Calculated properties

Compound & System & Functional & Remark & Result \\
\hline
hydroxylated monoclinic HfO2(-111) surface (2.3 terminal OH/nm², 2.3 bridging OH/nm²) & C atom (bonded to 2 H, C and Al, and to Hf of the surface) of intact adsorbed AlEt3, at a coverage of 0.76/nm² & r2SCAN ΔSCF on r2SCAN+rVV10 geometries & not checked against measurements; a bond of the surface opens & core-level shift (CLS) of C 1s relative to carbon bonded to 2 H, one C and one Al in the free AlEt3 molecule -0.69 eV; initial-state part of the C 1s shift (relative to C bonded to 2 H, C and Al in gaseous AlEt3) 0.71 eV; final-state (screening) part of the C 1s shift (relative to C bonded to 2 H, C and Al in gaseous AlEt3) -1.40 eV \\
OH-terminated α-cristobalite SiO2(101) bearing 4.9 single Si–OH groups per square nanometer & C atom (in C4H13HfN2O; bonded to 3 H and N; C-N 1.47 Å; one of 3 alike) of the adsorbed product of the step O-Hf(C5H5)(NMe2)2* + H2O → O-Hf(NMe2)2(OH)* + CpH (earlier: HfCp(NMe2)3 binds at O-H and loses NMe2 as HNMe2), at a coverage of 0.61/nm² & HSE06 ΔSCF on r2SCAN+rVV10 geometries & not checked against measurements; the product may have lower forms & C 1s core-level shift relative to C bonded to 3 H and one N in gas-phase CpHf(NMe2)3 0.24 eV \\
Ru(0001)-(2×2) with 0.25 ML of O in hcp sites & C atom (bonded to 2 H and 2 C; 1.5 Å above the adsorbate-free surface's top heavy atom) of intact adsorbed butanal, at a coverage of 0.99/nm² & PBEsol ΔSCF on r2SCAN+rVV10 geometries & not checked against measurements & core-level C 1s binding-energy shift (relative to C bonded to 2 H and 2 C in gaseous butanal, 1.52 and 1.52 Å from its heavy neighbours, after adding the adsorbate-free surface's work function) -1.35 eV \\
hydroxyl-terminated α-Al2O3(0001) at a bridging OH coverage of 15.3 nm⁻² & C atom (in CH3Al; bonded to 3 H and Al) of the adsorbed product of the step O-H* + O-AlMe2* → (O)2AlMe* + CH4 (earlier: AlMe3 monomer binds at O-H and loses Me as CH4), at a coverage of 0.73/nm² & HSE06 ΔSCF on r2SCAN+rVV10 geometries & not checked against measurements; the product may have lower forms & C 1s BE shift from the vapor-phase AlMe3 value for C with bonds to 3 H and Al -1.32 eV \\
clean (110) surface of molybdenum & C atom (bonded to H, 2 C and Co; one of 5 alike) of intact adsorbed CoCp(CO)2, at a coverage of 0.89/nm² & RPBE ΔSCF on r2SCAN+rVV10 geometries & not checked against measurements & core-level C 1s binding-energy shift (relative to C bonded to H, 2 C and Co in gaseous CoCp(CO)2, after adding the adsorbate-free surface's work function) -1.74 eV \\
Si(100)-(2×1), with one F on each dimer atom & C atom (in C2H5; bonded to 3 H and C) of reacted GaEt3 (split into C4H10FGa (with F from the slab, with no bond to the surface) and C2H5 (on Si)), coverage 0.85 per nm² & r2SCAN ΔSCF on r2SCAN+rVV10 geometries & not checked against measurements; other products may be lower & C 1s BE shift from TEGa vapor (reference atom: C bonded to 3 H and C) 0.20 eV; initial-state part of the C 1s shift (relative to C bonded to 3 H and C in gaseous GaEt3) 1.66 eV; final-state (screening) part of the C 1s shift (relative to C bonded to 3 H and C in gaseous GaEt3) -1.46 eV \\